Calculated properties

According to r2SCAN meta-GGA, SnSSe (P63mc) (remark: doubtful: it includes the strain energy of another functional's geometry) has a formation energy of -0.1 eV per atom.

At the PET-MAD-S 1.6+D3(BJ) (machine-learned potential) level, ordered Cd0.5Zn0.5S (P3m1, #156) shows a formation energy of -0.9 eV per atom.

According to r2SCAN meta-GGA, RhRu3 (P-6m2, #187) has a formation energy of 0.0 eV per atom.

According to PET-MAD-S 1.6+D3(BJ) (machine-learned potential), BiLaLi2S4 (C2/m, #12) has a formation energy of -1.6 eV per atom.

At the optB86b-vdW level, ReS4W (P-3m1, #164) shows a formation energy of -0.7 eV per atom.

According to DFT (PBE), Hf2SSe2Te (P3m1, #156) (P3m1 order with 30% unlike pairs) (remark: doubtful: it includes the strain energy of another functional's geometry) has a formation energy of -1.3 eV per atom.

At the r2SCAN meta-GGA level, C3Mo3Pb2Sn2 (P3m1, #156) (remark: doubtful: it includes the strain energy of another functional's geometry) shows a formation energy of 0.4 eV per atom.

According to MACE-MPA-0 (machine-learned potential), ordered Hf0.5Zr0.5O2 (R-3m, #166) has a formation energy of -3.6 eV per atom.